DFT results

Crystal	Space group	Case	Theory	Result
WAs2	C2/m	+1.2% biaxial strain in the (010) plane	DFT (r2SCAN)	density of states within about 0.2 eV of the Fermi level 0.366 states/eV per atom; energy relative to the unstrained cell 5.276 meV/atom; mean in-plane stress, positive in tension 3.995 GPa
SiSn	Cm	at 1.5 GPa	DFT (PBEsol)	density of states within about 0.2 eV of the Fermi level 0.079 states/eV per atom